Ta2VO6 (P42/mnm), Lu substituting for Ta, 1 in 8; HSE06 (remark: not the ground state; doubtful); calculated width of the largest electronic gap close to EF: 1.489 eV
tetragonal Pb3O4, Pb-site Ge (3-fold site), on 1 of 12 sublattice sites; HSE06; calculated width of the largest electronic gap close to EF: 1.550 eV; calculated occupied-unoccupied gap: 1.550 eV [experiment: Pb3O4 (P42/mbc): band gap = 2.1 eV (n-type)]
AlScO3 perovskite (Pnma, No. 62), O-site Br (site 1 of 2), on 1 of 24 sublattice sites; optB88-vdW (remark: doubtful: the cell, or its vacuum, may be too small for this result); calculated width of the largest electronic gap close to EF: 3.796 eV; calculated occupied-unoccupied gap: 0.474 eV
Ga2SSe2 (I4_1md, No. 109), neutral Ga self-interstitial, 50 atoms per supercell; r2SCAN+rVV10; calculated width of the largest electronic gap close to EF: 2.276 eV; calculated occupied-unoccupied gap: 0.000 eV